[r2SCAN] C1 Hf2 Sb1 (space group P63/mmc): density ρ = 11.76 g/cm^3, formation energy ΔE_cp relative to the most competing phases = 25 meV/atom, DOS(E_F) = 0.43 per eV per atom
[r2SCAN+rVV10] Mg1 O4 Ru1 (space group P2/c): density ρ = 4.96 g/cm^3, formation energy ΔE_cp relative to the most competing phases = 42 meV/atom, energy of cohesion = 4.95 eV per atom
[r2SCAN] Ba3 Rh4 Sn4 (space group I-43m): density ρ = 7.65 g/cm^3, formation energy ΔE_cp relative to the most competing phases = 3 meV/atom, energy of cohesion = 4.39 eV per atom, DOS(E_F) = 0.51 per eV per atom
[r2SCAN] TlZnPO4 (space group P21): density ρ = 5.75 g/cm^3, formation energy ΔE_cp relative to the most competing phases = -24 meV/atom, energy of cohesion = 4.59 eV per atom